Calculated properties

compound	system	theory	remark	result
model 2 of the a-SiO2/a-InGaZnO4 interface with a nearby oxygen vacancy	1.8 Å into the amorphous SiO2 from interface 2, total charge +2, reaction: H in the O vacancy + H on a nearby anion → the vacancy + H2	HSE06 + transition-state theory with a kT/h prefactor	one path at one site in one model; not checked against measurements	log10 kf (kf in s⁻¹, ZPE-corrected) at 125 °C -6.9; log10 kf (kf in s⁻¹, ZPE-corrected) at 400 °C 1.4; log10 of the backward rate constant in s⁻¹, including ZPE correction, at 125 °C -1.5; log10 of the backward rate constant in s⁻¹, including ZPE correction, at 400 °C 4.6
silicon dangling bond with two O back-bonds and one Si back-bond near the SiO2/Si(110) interface	1.4 Å into the amorphous SiO2 from interface 1, total charge 0, reaction: Si-H → H in one of that atom's back bonds	HISS + transition-state theory with a kT/h prefactor	one path at one site in one model; the bonds that change differ from those named; a lower spin state wasn't relaxed; the same calculation in HSE06 missed its lab check	log10 kf (kf in s⁻¹, ZPE-corrected) at 125 °C -23.2; log10 kf (kf in s⁻¹, ZPE-corrected) at 400 °C -8.2; log10 of the backward rate constant in s⁻¹, including ZPE correction, at 125 °C 1.0; log10 of the backward rate constant in s⁻¹, including ZPE correction, at 400 °C 6.1
a C dangling bond (backed by three C, a C on a Si site of the top layer) near the interface of SiO2 on the polar faces of 4H-SiC (model 4)	0.9 Å into the 4H-SiC from interface 1, the Si face, (0001), of 4H-SiC against SiO2, total charge +1, reaction: C-H + H on an anion → bare C + H2	r2SCAN + transition-state theory with a kT/h prefactor	one path at one site in one model; the reactants have a lower arrangement; the same calculation in HSE06 missed its lab check	log10 kf (kf in s⁻¹, ZPE-corrected) at 125 °C -6.7; log10 kf (kf in s⁻¹, ZPE-corrected) at 400 °C 1.5
a Si dangling bond (backed by three Si) near the interface of HfO2/SiO2 on Si(001)	0.6 Å into the Si from interface 4, the lower (001) face of Si against SiO2, total charge 0, reaction: Si• + NH3 → Si-NH2 + H	r2SCAN + transition-state theory with a kT/h prefactor	one path at one site in one model; the released atom ends up bonded, not free; the bonds that change differ from those named; not checked against measurements	log10 kf (kf in s⁻¹, ZPE-corrected) at 125 °C -1.0; log10 kf (kf in s⁻¹, ZPE-corrected) at 400 °C 4.9
near-interface Ga dangling bond with three N back-bonds at SiO2 on both polar faces of Al0.25Ga0.75N	0.6 Å into the Al0.25Ga0.75N from interface 1, the metal face, (0001), of Al0.25Ga0.75N against SiO2, total charge +1, reaction: Ga-H + H on an anion → bare Ga + H2	HISS + transition-state theory with a kT/h prefactor	one path at one site in one model; the reactants have a lower arrangement; not checked against measurements	log10 kf (kf in s⁻¹, ZPE-corrected) at 125 °C 8.6; log10 kf (kf in s⁻¹, ZPE-corrected) at 400 °C 10.6
a regular As-As bond near the interface of Al2O3 on As-terminated GaAs(001)	1.0 Å into the GaAs from interface 1, the upper As-terminated (001) face of GaAs against Al2O3, total charge 0, reaction: As-As + H2O → As-OH + H-As	RPBE + transition-state theory with a kT/h prefactor	one path at one site in one model; an end point may not be fully relaxed; more than one step, with one saddle converged; not checked against measurements	log10 kf (kf in s⁻¹, ZPE-corrected) at 125 °C -4.1; log10 kf (kf in s⁻¹, ZPE-corrected) at 400 °C 3.1; log10 of the backward rate constant in s⁻¹, including ZPE correction, at 125 °C 9.3; log10 of the backward rate constant in s⁻¹, including ZPE correction, at 400 °C 11.0
Si(001)/Si4O5N2 interface	Si dangling bond (backed by three Si, a model of the Pb1 centre) near the interface, 1.0 Å into the Si from interface 2, total charge 0, reaction: Si• + H2 → Si-H + H	HISS + transition-state theory with a kT/h prefactor	one path at one site in one model; the released atom ends up bonded, not free; the same calculation in HSE06 missed its lab check	log10 kf (kf in s⁻¹, ZPE-corrected) at 125 °C 0.7; log10 kf (kf in s⁻¹, ZPE-corrected) at 400 °C 5.9; log10 of the backward rate constant in s⁻¹, including ZPE correction, at 125 °C 7.0; log10 of the backward rate constant in s⁻¹, including ZPE correction, at 400 °C 9.6
near-interfacial V_O in an amorphous HfO2/In3GaZn2O8 bilayer, both layers amorphous	6.4 Å into the amorphous In3GaZn2O8 from interface 1, total charge +1, reaction: H in the O vacancy → the vacancy + H on a nearby anion	HSE06 + transition-state theory with a kT/h prefactor	one path at one site in one model; not checked against measurements	log10 kf (kf in s⁻¹, ZPE-corrected) at 125 °C -2.4; log10 kf (kf in s⁻¹, ZPE-corrected) at 400 °C 4.1; log10 of the backward rate constant in s⁻¹, including ZPE correction, at 125 °C 6.3; log10 of the backward rate constant in s⁻¹, including ZPE correction, at 400 °C 9.2
an O vacancy near the interface of Al2O3 on GaN(0001)	1.1 Å into the amorphous Al2O3 from interface 1, the Ga face, (0001), of GaN against Al2O3, total charge 0, reaction: the O vacancy + H2 → 2 H on its cations	HSE06 + transition-state theory with a kT/h prefactor	one path at one site in one model; not checked against measurements	log10 kf (kf in s⁻¹, ZPE-corrected) at 125 °C 8.0; log10 kf (kf in s⁻¹, ZPE-corrected) at 400 °C 10.3; log10 of the backward rate constant in s⁻¹, including ZPE correction, at 125 °C -11.5; log10 of the backward rate constant in s⁻¹, including ZPE correction, at 400 °C -1.3
non-defect Al-O bond near the interface of a-In3GaZn2O8 covered by a-Al2O3	2.8 Å into the amorphous Al2O3 from interface 2, total charge 0, reaction: Al-O + H2 → Al-H + H-O	HSE06 + transition-state theory with a kT/h prefactor	one path at one site in one model; not checked against measurements	log10 kf (kf in s⁻¹, ZPE-corrected) at 125 °C 5.4; log10 kf (kf in s⁻¹, ZPE-corrected) at 400 °C 8.7
near-interfacial V_O in an amorphous HfO2/SiO2 bilayer, both layers amorphous	2.7 Å into the amorphous HfO2 from interface 1, total charge +2, reaction: H in the O vacancy + H on a nearby anion → the vacancy + H2	HSE06 + transition-state theory with a kT/h prefactor	one path at one site in one model; not checked against measurements	log10 kf (kf in s⁻¹, ZPE-corrected) at 125 °C -1.2; log10 kf (kf in s⁻¹, ZPE-corrected) at 400 °C 4.8; log10 of the backward rate constant in s⁻¹, including ZPE correction, at 125 °C 11.0; log10 of the backward rate constant in s⁻¹, including ZPE correction, at 400 °C 12.0
Si dangling bond back-bonded to two O atoms and one Si atom near the SiO2/Si0.75Ge0.25(110) interface (Si0.75Ge0.25 strained to Si)	1.4 Å into the amorphous SiO2 from interface 1, total charge 0, reaction: Si• + H2 → Si-H + H	LC-ωPBE + transition-state theory with a kT/h prefactor	one path at one site in one model; the released atom ends up bonded, not free; the same calculation in HSE06 missed its lab check	log10 kf (kf in s⁻¹, ZPE-corrected) at 125 °C 4.2; log10 kf (kf in s⁻¹, ZPE-corrected) at 400 °C 8.0; log10 of the backward rate constant in s⁻¹, including ZPE correction, at 125 °C 5.7; log10 of the backward rate constant in s⁻¹, including ZPE correction, at 400 °C 8.9